Calculated properties

According to r2SCAN, an In atom (bonded to 6 O; 2.67 Å from the defect) at interstitial H (charge +1; as a hydroxyl; nearest metals In at 2.6 Å, Ga at 2.7 Å, In at 2.7 Å, In at 3.3 Å and In at 3.4 Å) in amorphous multicomponent oxide with In, Ga and Zn cations in a mole ratio of 10:1:1 (remark: such values missed their lab check, which had only other elements; a learned potential made the glass; includes a lasting rearrangement of the glass) has a ¹¹⁵In NMR quadrupolar coupling parameter C_Q of -87 MHz and an asymmetry parameter η of the electric field gradient tensor of 0.84.

According to LAK on r2SCAN geometries, an In atom (with a share of the trapped electrons; neighbours O at 2.14, 2.19, 2.25 and 2.58 Å; H at 2.10 Å; nearest metal Ga at 2.63 Å; 1.72 Å from the defect) at an O vacancy holding one H (charge -1; as H on metal; the missing O was bonded to 1 In and 2 Ga; nearest metals In at 1.7 Å, Ga at 1.9 Å, Ga at 1.9 Å, Ga at 3.2 Å and Ga at 3.6 Å) in amorphous multicomponent oxide with In, Ga and Zn cations in a mole ratio of 1:4:1 (remark: such values missed their lab check, which had only other elements; a learned potential made the glass; metals trap two of the electrons, and in HSE06 such forms are almost never as stable as charge +1) has a ¹¹⁵In NMR quadrupolar coupling parameter C_Q of 221 MHz and an asymmetry parameter η of the electric field gradient tensor of 0.73.

According to r2SCAN, an In atom (with a share of the trapped electrons; neighbours O at 2.08, 2.10 and 2.23 Å; nearest metal Zn at 2.66 Å; 1.57 Å from the defect) at an O vacancy with one H 3.5 Å away (charge -1; as H on metal; the missing O was bonded to 1 In and 3 Zn; the metals nearest to the vacant site are In at 1.6 Å, In at 1.8 Å, Zn at 2.0 Å, Zn at 3.6 Å and In at 3.9 Å) in amorphous InGaZnO₄ cooled from the melt at 270 K/ps (remark: such values missed their lab check, which had only other elements; a learned potential made the glass; metals trap two of the electrons, and in HSE06 such forms are almost never as stable as charge +1; includes a lasting rearrangement of the glass) has a ¹¹⁵In NMR quadrupolar coupling parameter C_Q of 333 MHz and an asymmetry parameter η of the electric field gradient tensor of 0.83.

According to LAK on r2SCAN geometries, an In atom (bonded to 5 O; 3.39 Å from the defect) at interstitial H (charge -1; as H on metal; nearest metals In at 1.9 Å, In at 2.0 Å, Ga at 3.0 Å, Ga at 3.2 Å and In at 3.4 Å) in amorphous multicomponent oxide with In, Ga and Zn cations in a mole ratio of 2:3:1 (remark: such values missed their lab check, which had only other elements; a learned potential made the glass; the structure isn't a minimum in HSE06; usually not the lowest form at this charge) has a ¹¹⁵In NMR quadrupolar coupling parameter C_Q of 208 MHz.

At the LAK on r2SCAN geometries level, an In atom (bonded to 5 O; 3.67 Å from the defect) at an O vacancy (charge +2; the missing O was bonded to 1 In and 2 Zn; nearest metals Zn at 2.0 Å, Zn at 2.1 Å, In at 2.3 Å, Zn at 3.2 Å and In at 3.6 Å) in amorphous In-Zn-O with In:Zn = 5:1 (remark: such values missed their lab check, which had only other elements; a learned potential made the glass) shows a ¹¹⁵In NMR quadrupolar coupling parameter C_Q of 366 MHz.

According to HSE06 on r2SCAN geometries, an In atom (bonded to 5 O; to 6 O without the defect; 2.33 Å from the defect) at an O vacancy (charge +2; the missing O was bonded to 3 In and 1 Ga; nearest metals In at 2.2 Å, Ga at 2.2 Å, In at 2.3 Å, In at 2.5 Å and In at 3.3 Å) in amorphous In-Ga-O with In:Ga = 3:1 (remark: such values missed their lab check, which had only other elements; a learned potential made the glass; the structure isn't a minimum in HSE06; the sign means little, as η is near 1) has a ¹¹⁵In NMR quadrupolar coupling parameter C_Q of -188 MHz.

At the r2SCAN level, an In atom (bonded to 6 O; 2.88 Å from the defect) at interstitial H (charge +1; as a hydroxyl; nearest metals Ga at 2.4 Å, Zn at 2.5 Å, Ga at 2.7 Å, Zn at 2.8 Å and In at 2.9 Å) in amorphous In-Ga-Zn oxide (In:Ga:Zn = 1:1:2) (remark: such values missed their lab check, which had only other elements; a learned potential made the glass; the sign means little, as η is near 1) shows a ¹¹⁵In NMR quadrupolar coupling parameter C_Q of -216 MHz and an asymmetry parameter η of the electric field gradient tensor of 0.97.

According to r2SCAN, an In atom (bonded to 5 O; 3.68 Å from the defect) at interstitial H (charge +1; as a hydroxyl; nearest metals In at 2.6 Å, Zn at 2.6 Å, In at 2.7 Å, In at 2.7 Å and In at 3.0 Å) in amorphous In-Zn-O with In:Zn = 2:1 (remark: such values missed their lab check, which had only other elements; a learned potential made the glass; includes a lasting rearrangement of the glass) has a ¹¹⁵In NMR quadrupolar coupling parameter C_Q of 189 MHz and an asymmetry parameter η of the electric field gradient tensor of 0.60.

According to LAK on r2SCAN geometries, an In atom (bonded to 6 O; 3.72 Å from the defect) at interstitial H (charge -1; as H on metal; nearest metals Zn at 1.6 Å, In at 1.9 Å, Ga at 2.8 Å, In at 2.9 Å and Ga at 3.0 Å) in amorphous multicomponent oxide with In, Ga and Zn cations in a mole ratio of 4:1:1 (remark: such values missed their lab check, which had only other elements; a learned potential made the glass; usually not the lowest form at this charge; includes a lasting rearrangement of the glass) has a ¹¹⁵In NMR quadrupolar coupling parameter C_Q of 111 MHz.

According to HSE06 on r2SCAN geometries, an In atom (bonded to 6 O; 3.51 Å from the defect) at an O vacancy holding two H (charge 0; as two H on metals; the missing O was bonded to 3 Ga; nearest metals Ga at 2.0 Å, Ga at 2.1 Å, Ga at 2.5 Å, Ga at 3.4 Å and In at 3.5 Å) in amorphous In-Ga oxide (In:Ga = 1:5) (remark: such values missed their lab check, which had only other elements; a learned potential made the glass) has a ¹¹⁵In NMR quadrupolar coupling parameter C_Q of 78 MHz.

At the HSE06 on r2SCAN geometries level, an In atom (bonded to 6 O at 2.12 to 2.30 Å) in amorphous multicomponent oxide with In, Ga and Zn cations in a mole ratio of 3:1:1 (melt-quench model no. 8, without defects) (remark: such values missed their lab check, which had only other elements; a learned potential made the glass) shows a ¹¹⁵In NMR quadrupolar coupling parameter C_Q of 234 MHz.

According to HSE06 on r2SCAN geometries, an In atom (bonded to 6 O; 3.93 Å from the defect) at an O vacancy (charge +2; the missing O was bonded to 4 Zn; nearest metals Zn at 2.0 Å, Zn at 2.4 Å, Zn at 2.8 Å, Zn at 2.8 Å and Zn at 3.1 Å) in amorphous In-Zn oxide (In:Zn = 1:2) (remark: such values missed their lab check, which had only other elements; a learned potential made the glass; includes a lasting rearrangement of the glass) has a ¹¹⁵In NMR quadrupolar coupling parameter C_Q of -111 MHz.

At the HSE06 on r2SCAN geometries level, an In atom (bonded to 5 O at 2.04 to 2.21 Å) in amorphous In-Zn oxide (In:Zn = 1:3) (defect-free, quenched sample 5) (remark: such values missed their lab check, which had only other elements; a learned potential made the glass; the sign means little, as η is near 1) shows a ¹¹⁵In NMR quadrupolar coupling parameter C_Q of 311 MHz.

At the r2SCAN level, an In atom (bonded to 5 O at 2.07 to 2.30 Å) in amorphous In-Ga-Zn oxide (In:Ga:Zn = 3:2:1) (defect-free, quenched sample 6) (remark: such values missed their lab check, which had only other elements; a learned potential made the glass) shows a ¹¹⁵In NMR quadrupolar coupling parameter C_Q of 232 MHz and an asymmetry parameter η of the electric field gradient tensor of 0.20.

According to LAK on r2SCAN geometries, an In atom (bonded to 6 O; 3.62 Å from the defect) at interstitial H (charge -1; as a hydroxyl; nearest metals Zn at 2.4 Å, Zn at 2.5 Å, Ga at 2.9 Å, Ga at 3.2 Å and In at 3.3 Å) in amorphous multicomponent oxide with In, Ga and Zn cations in a mole ratio of 3:1:2 (remark: such values missed their lab check, which had only other elements; a learned potential made the glass; it may ionize in a larger cell; metals trap two of the electrons, and in HSE06 such forms are almost never as stable as charge +1; includes a lasting rearrangement of the glass; the sign means little, as η is near 1) has a ¹¹⁵In NMR quadrupolar coupling parameter C_Q of 54 MHz.

According to HSE06 on r2SCAN geometries, an In atom (bonded to 7 O at 2.15 to 2.60 Å) in amorphous In-Ga-O with In:Ga = 2:1 (melt-quench model no. 5, without defects) (remark: such values missed their lab check, which had only other elements; a learned potential made the glass) has a ¹¹⁵In NMR quadrupolar coupling parameter C_Q of 214 MHz.